DFT results

Compound  Symmetry  Functional  Result
TaIr2In  I4/mmm  r²SCAN  phonon-limited basal-plane resistivity at 300 K 57.40 μΩ·cm; ρ_c (phonon-limited, 300 K) 10.17 μΩ·cm; λ_ep 0.173; electron mean free path at 300 K 18.61 nm
KMg₂Cd₂P₃  R-3m  PET-OMat-S (machine-learned potential)  Hill-averaged shear modulus G_H 25.37 GPa; polycrystalline Young's modulus (Hill) 62.88 GPa; elastic stiffness c11 95.48 GPa; elastic stiffness c12 35.78 GPa; elastic stiffness c13 14.87 GPa; elastic stiffness c33 57.84 GPa
Pb2ZnO2I2  C2/m  LDA  bulk modulus B_0 42 GPa
FeCoS₂  P-4m2  rVV10  DOS within ~0.4 eV of E_F 0.623 states/eV per atom; highest Gamma-point phonon wavenumber of the calculated cell 398.1 cm^-1; mixing enthalpy with respect to P4/nmm FeS and P4/nmm CoS -36.00 meV/atom